First-principles data

1. C32H26N2O4 (space group #2): PBEsol+D3(BJ) calculated energy band gap 0.58 eV
2. B5AlP5As (space group #156), -1.5% uniaxial strain parallel to [11-20]: r²SCAN N(E) within ~0.4 eV of EF 0.086 states/eV per atom, E_strain 2.986 meV atom⁻¹, σ (uniaxial, tension positive) -4.611 GPa
3. MgBe3Se4 (space group #215), (001) plane strained biaxially by +3%: GFN1-xTB (tight binding) E_strain 12.62 meV atom⁻¹, average in-plane stress (tensile positive) 3.490 GPa
4. ZrPt5Ag2 (space group #139), using the ZrPt5Cu2 cell parameters: EAM (force field) C44 109.4 GPa, Hill-averaged Poisson ratio 0.402, longitudinal wave velocity of the polycrystalline aggregate 4.500 km s⁻¹, isotropic aggregate VS 1.825 km s⁻¹, Debye temperature from elastic constants 250.2 K
5. La2Pd4Al3Si (space group #115), using the La2Pd4Ga3Si cell parameters: r²SCAN (remark: doubtful) N(E) within ~0.2 eV of EF 0.563 states/eV per atom
6. Y3InN2 (space group P63/mmc): PET-MAD-S 1.6 (machine-learned potential) Voigt–Reuss–Hill shear modulus 69.11 GPa, VRH Young's modulus 170.8 GPa, C11 205.0 GPa, C12 72.51 GPa, C13 48.93 GPa, C33 218.4 GPa
7. SiC2N4 (space group Pn-3m): WC (remark: doubtful) harmonic mean of the directional hole effective masses 0.843 mₑ
8. GeHF3 (space group P63), at 8 GPa: rVV10 (remark: doubtful: two programs disagree under rVV10) CBM effective mass 2.85 mₑ
9. Pd2Co3Pt2Ni (space group #119): r²SCAN (remark: doubtful: the cells may differ in a second way, such as a distortion that only some of them made, so their differences needn't come from the stated change) N(E) within ~0.2 eV of EF 1.014 states/eV per atom
10. Na4Y2ScInS8 (space group #12), +3% equibiaxial strain in (100), other strain components zero: Hartree-Fock calculated smallest direct gap 8.507 eV
11. C12H12Br4CuN2 (space group P-1), +0.8% biaxial strain in the (100) plane: rVV10 E_strain 0.064 meV atom⁻¹, average in-plane stress (tensile positive) 0.156 GPa
12. Sc6AsP4Bi (space group #12): HSE (remark: doubtful: it includes the strain energy of another functional's geometry) formation energy -1.49 eV/atom
13. Co2ZrSi2 (space group #139): mBEEF volume per atom 13.0 Å^3/atom
14. HfTi2Ga4 (space group #71): GGA-PBEsol (remark: without LO-TO splitting) maximum zone-center phonon frequency (no LO-TO splitting) 289 1/cm
15. Cu4Al (space group #198), +3% equibiaxial strain in (001), other strain components zero: PET-OMat-S (machine-learned potential) E_strain 18.03 meV atom⁻¹, average in-plane stress (tensile positive) 7.170 GPa
16. Sc4PTeSeS (space group P2/m): LDA calculated energy band gap 0.00 eV
17. C4H16Cl4FeN2 (space group P21/c), at 1 GPa: LDA highest spin moment of any atom 3.270 μ_B
18. HfTa6P4 (space group #187): MACE-MPA-0 (machine-learned potential) formation energy -0.77 eV/atom
19. Nb5Pd (space group #123): r²SCAN volume per atom 17.5 Å^3/atom
20. Ta3Mo5 (space group Imm2), +1% biaxial strain in the (100) plane: GGA-PBEsol volume per atom 16.3 Å^3/atom
21. Ba4O3 (space group #166): MACE-MPA-0 (machine-learned potential) Voigt–Reuss–Hill shear modulus 13.51 GPa, VRH Young's modulus 35.56 GPa, C11 66.80 GPa, C12 25.00 GPa, C13 14.41 GPa, C33 53.12 GPa
22. γ-silicon nitride, +0.8% uniaxial strain parallel to [110]: r2SCAN0 calculated smallest direct gap 5.809 eV; vs lab value: unstrained Si3N4 (γ, spinel, Fd-3m): band gap 5.05 eV
23. TiMo2S2Se4 (space group #156), -2% uniaxial strain parallel to [1-100]: r2SCAN+D3(BJ) calculated energy band gap 0.00 eV
24. ScCr4C4 (space group #87), pressure: 2 GPa: GGA-PBEsol volume per atom 9.8 Å^3/atom
25. Heusler FeCo2Ge (space group Fm-3m): LDA volume per atom 10.9 Å^3/atom
26. SrVF6 (space group #166): GGA-PBEsol volume per atom 12.6 Å^3/atom
27. BeCdZnSe3 (space group #44), -2.4% uniaxial strain parallel to [010]: GGA-PBEsol E_strain 3.236 meV atom⁻¹, σ (uniaxial, tension positive) -1.908 GPa
28. Ti4Rh4Bi3As (space group #215): HSE calculated energy band gap 1.35 eV
29. NaCrHfTe4 (space group #8), antiferromagnetic order between adjacent (010) planes: HSE highest spin moment of any atom 3.435 μ_B
30. Ni3Pt4Cu (space group P4/mmm), +2% uniaxial strain along [001]: r²SCAN N(E) within ~0.2 eV of EF 0.899 states/eV per atom, spin polarisation in the vicinity of the Fermi level -58.66 %, highest spin moment of any atom 1.010 μ_B
31. Ti5Mo4Ir (space group P4/mmm): GGA-PBEsol N(E) within ~0.2 eV of EF 1.237 states/eV per atom
32. BaAg2SiS3Se (space group Cmc21): HISS (remark: doubtful: it includes the strain energy of another functional's geometry) energy per atom referenced to the Cm atomic arrangement -0.313 meV atom⁻¹